DFT results

The initial uptake of (cyclopentadienyl)trimethoxohafnium with no inhibitor on Cu(111) (clean) vs. a-SiO₂ (4.1 OH nm⁻²) (10 Pa precursor partial pressure) was studied in transition-state theory on rev-vdW-DF2//r²SCAN+rVV10 (no better than guessing on published processes) (remark: this method missed its lab check on sticking probabilities; first steps on ideal surfaces, not a film's selectivity; one patch of a glass that a learned potential made; the limits are for a further step that takes 1 s or no time; the slab has a lower form; this approach missed its lab check on selectivity), where its lower bound on log10 of the ratio of uptake rates, Cu(111) to SiO₂, at 150 °C equals -7.9, its lower bound on log10 of the ratio of uptake rates, Cu(111) to SiO₂, at 250 °C equals -9.7, its lower bound on log10 of the ratio of uptake rates, Cu(111) to SiO₂, at 350 °C equals -9.7, its upper bound on log10 of the uptake-rate ratio, Cu(111) to SiO₂, at 150 °C equals -6.7, its upper bound on log10 of the uptake-rate ratio, Cu(111) to SiO₂, at 250 °C equals -6.6 and its upper bound on log10 of the uptake-rate ratio, Cu(111) to SiO₂, at 350 °C equals -5.5.